With PET-OMat-S (machine-learned potential), we obtain for a (110) slab of tetragonal niobium arsenide (NbAs) [I4_1md] (4.9 Å thick layer) a surface formation energy of 1.49 J m⁻². Calculations on a Se dopant on a N site (SeN) in willemite-II Si3N4 (on 1 of 16 sublattice sites) with rSCAN (remark: doubtful: it includes the strain energy of another functional's geometry) yield a substitutional energy of 7.44 eV. Calculations on rhombohedral ZnSnCTe [R3m] with PBEsol yield a lattice constant a of 3.810 Å and a c of 20.11 Å. With PET-OMat-S (machine-learned potential), we obtain for a (100) slab of tetragonal Mo2Ga5 intermetallic [P4/mbm] (13.7 Å thick layer) a surface formation energy of 1.35 J m⁻². With PET-OMat-S (machine-learned potential), we obtain for cubic Zn4Se3S [Pm-3m] a highest phonon frequency at q = 0 for the cell used in the calculation of 176.3 cm⁻¹. With HSEsol, we obtain for a (111)-oriented cuprite Cu2O surface (7.3 Å thick layer) a theoretical bandgap energy of 2.00 eV. When bulk Cu2O (cuprite, Pn-3m) is measured, the band gap is 2.2 eV. With HSE06, we obtain for tetragonal Cd2SO [P-4m2] a theoretical bandgap energy of 1.04 eV. With LDA, we obtain for a (110)-oriented CsCl-type VMn surface (6.1 Å thick layer) (remark: doubtful) a surface formation energy of 3.74 J m⁻².